HSEsol+SOC gives the (100) surface of BaPtZn3 [I4mm] (8.8 Å film) (remark: doubtful: it includes the strain energy of another functional's geometry) a surface energy of 0.57 J/m2.
DFT-HSE06 predicts that the (110) surface plane of ZnTiO3 [#36] (d_slab = 11.8 Å) has a surface energy of 0.98 J/m2.